With PBEsol, we obtain for the band of the bend of OH bonded to Si (mixed with the Si-O stretch of OH bonded to Si; motion of the slab's own bonds; the 2nd highest in wavenumber of 3 such; one mode per cell) at the reacting site before the step O-H* + O-Si(nPr)Cl2* → (O)2Si(nPr)Cl* + HCl (earlier: Si(nPr)Cl3 binds at O-H and loses Cl as HCl) on amorphous SiO2 with 4.1 OH per nm² (1.5 nm² cell) (remark: such values missed their lab check in r2SCAN+rVV10; one small patch, and a learned potential made the glass) an ω_harm of 979 cm⁻¹.